Calculated properties

corundum-type Ga2O3, arsenic at the oxygen position, charge +5, As relaxed off the site, like an interstitial beside a vacancy
functional: HSE06
remark: rough, as a distortion around the defect is nearly unstable
longitudinal spring constant between arsenic and its 4th nearest gallium atom among the neighbors of its relaxed and initial positions: 2.7 eV/Å²